Ga4AlAs5 in Cm by r²SCAN => lattice parameter a 13.30 angstrom, lattice parameter b 4.010 angstrom, unit-cell parameter c 9.819 angstrom, theoretical density 4.960 g/cc, average distance from each atom to its closest neighbor 2.453 angstrom, β angle of the conventional unit cell 119.5 deg
PtPdSi2 in Pmc2_1, Ge on the Si site (next to 2 Pd, 4 Pt and 2 Si), x_Ge = 12.5% by r²SCAN => lattice parameter a 3.554 angstrom, lattice parameter b 6.064 angstrom, unit-cell parameter c 5.619 angstrom, doped-site bond distance d_avg, averaged over the 8 nearest neighbours 2.649 angstrom, change in average atomic volume 1.244 %
BaBi4O6Cl2 in I4/mmm, S on the Cl site, substitution level 1/4 by r²SCAN+D3(BJ) => lattice parameter a 3.900 angstrom, unit-cell parameter c 31.96 angstrom, doped-site bond distance d_avg, averaged over the 21 nearest neighbours 3.597 angstrom, change in average atomic volume -0.241 %
zincblende zinc monoxide, Na on the Zn site, substitution level 1/16 by r²SCAN => lattice parameter a 4.569 angstrom, doped-site bond distance d_avg, averaged over the 4 nearest neighbours 2.186 angstrom, change in average atomic volume 1.065 %
MnCoNi6 in C2/m by r²SCAN => lattice parameter a 7.812 angstrom, lattice parameter b 3.539 angstrom, unit-cell parameter c 7.086 angstrom
Ba2Cu2SSe2 in C2/m by HSE => lattice parameter a 12.39 angstrom, lattice parameter b 4.204 angstrom, unit-cell parameter c 7.770 angstrom
Ta2S, P on the S site in a sheet, substitution level 1/8 by r²SCAN => lattice parameter a 3.317 angstrom, geometric thickness (center to center of the outermost atoms) 6.952 angstrom, doped-site bond distance d_avg, averaged over the 5 nearest neighbours 2.575 angstrom, per-atom area change ΔA/A0 0.035 %
In3Ga2Al3As8 in Cm, Zn on the Ga site (site 1 of 2), substitution level 1/6 by r²SCAN => lattice parameter a 7.127 angstrom, lattice parameter b 4.115 angstrom, unit-cell parameter c 27.19 angstrom, doped-site bond distance d_avg, averaged over the 4 nearest neighbours 2.484 angstrom, change in average atomic volume -0.172 %